DFT results

According to HSE06 on r²SCAN+rVV10 geometries, a free-standing (110) film of 6 cation layers cut from tetragonal (P42/nmc) Hf0.5Zr0.5O2 (indexed on a 3.6 × 3.6 × 5.2 Å cell, Hf and Zr in alternate planes, with 1 × (O replaced by NH) on each face per 26 Å² cell) (remark: not checked against measurements; the bare film is only metastable; it may have no barrier to the lower form; sensitive to the arrangement of H; only metastable) has a change in ionisation energy from the bare film (from the bulk band edge, mean of both faces) of -1.17 eV.
According to HSE06 on r²SCAN+rVV10 geometries, a free-standing (010) film of 6 cation layers cut from polar orthorhombic (Pca21) ZrO2 (polar axis c, with 1 HF taken up on each face per 27 Å² cell) (remark: not checked against measurements; the bare film is only metastable; sensitive to the arrangement of H) has a change in ionisation energy from the bare film (from the bulk band edge, mean of both faces) of 0.61 eV.